| compound | case | functional | substitution energy E_sub [eV] |
|---|---|---|---|
| fcc Cu | Li_Cu defect, on 1 of 27 sublattice sites | PET-OMat-S (machine-learned potential) | -0.23 |